First-principles data

formula & space group & case & theory & remark & work function [eV] & experiment \\
\hline
PbZnPdRu(110) & P4mm, tetragonal & 11.4 Å thick layer & r²SCAN+SOC & - & 4.42 & - \\
Cu$_2$SrSb$_2$(100) & P4/nmm, tetragonal & 6.8 Å thick layer & PBEsol & - & 4.12 & - \\
δ1-MoN(11-20) & - & 7.2 Å thick layer & PBEsol & - & 4.41 & MoN (phase not stated): work function 5.33 eV (capacitor top electrode material) \\
α-Sc(0001) & - & 5.2 Å thick layer & LDA & - & 3.48 & Sc (hcp, P63/mmc): work function 3.5 eV \\
NbScSi$_2$(010) & Pmn2$_1$, orthorhombic & 6.9 Å thick layer & PBE & doubtful & 2.27 & - \\
mitrofanovite Pt3Te4 & R-3m & (10-11) surface, 10.4 Å film & r²SCAN & - & 4.98 & - \\
NiAs-type CrTe & P63/mmc & (10-10) surface, 3.5 Å film & LDA & - & 4.69 & - \\
MoTaSe$_4$ & - & 2D form & PBEsol & - & 5.47 & - \\